Computed values

formula  space group  functional  volume [Å³ per atom]
InGa3P2As2  R3m  PET-OMat-S (machine-learned potential)  24